Q: What does RPBE//rev-vdW-DF2 give for the reaction Rh(EtCp)(chd)* → Rh(chd)* + (EtCp)* on Rh(111) precovered with 7.6 CO per nm² (1.57 nm² cell, chd: 1,3-cyclohexadiene) (remark: a lower path may have been missed; DFT didn't follow the whole path; the reactant is unbound in this method, so this means little)?
A: The activation barrier from the adsorbed reactant is 0.60 eV.